First-principles data

crystal, space group, functional, remark, result, measured
La₃C₄N₈Br, P2₁/m, r²SCAN+rVV10, -, enthalpy of formation -1.08 eV per atom, -
Lu₂Hf₂O₇ (lutetium hafnate), P1, r2SCAN, -, enthalpy of formation -3.81 eV per atom, -
MgSiF₆ (magnesium fluosilicate), P312, G₀W₀@r²SCAN, -, "minimum over k of E_c(k) − E_v(k) in r2SCAN-based G0W0 13.74 eV; E_g,dir − E_g (G0W0 on r2SCAN) 0.02 eV", -
V₂FeSbO₈, P1, r²SCAN+U, the magnetic order is undecided, site magnetic moment (max.) 3.96 μ_B; saturation magnetisation μ_0M_s 0.28 T; energy of the lowest non-ferromagnetic order relative to the ferromagnetic state -7 meV per magnetic atom, -
Na2CuGaP2, Ibam, r²SCAN+rVV10, -, theoretical E_g 0.52 eV, -
PbZnOF2, Cmcm, r²SCAN+rVV10, -, calculated density 7.93 g cm⁻³; energy relative to competing phases 95 meV/atom; atomization energy per atom 4.01 eV per atom, -
AlB2-type scandium diboride, -, r2SCAN, -, enthalpy of formation -0.90 eV per atom, "formation enthalpy -307 kJ/mol (AlB2 type, solution calorimetry)"
Co₃La₂, P3̄m1, PBE, -, calculated density 6.45 g cm⁻³; energy relative to competing phases 44 meV/atom; atomization energy per atom 4.75 eV per atom; DOS at the Fermi level 1.44 per eV per atom, -
KCr3As3, P21/m, r2SCAN, -, site magnetic moment (max.) 3.04 μ_B; saturation magnetisation μ_0M_s 0.00 T; Fermi-level spin polarization magnitude 0.0 %; energy of the lowest non-ferromagnetic order relative to the ferromagnetic state -110 meV per magnetic atom, -
IrNbSi, Pnma, r2SCAN, -, bulk modulus B 262 GPa, -
rock-salt lithium bromide, Fm3̄m, r²SCAN+U, -, enthalpy of formation -1.74 eV per atom, "formation enthalpy -83.7 kcal/mol (single crystal, 298 K)"
MnMgCs₂F₆, P4/mmm, HSE06, -, enthalpy of formation -3.10 eV per atom, -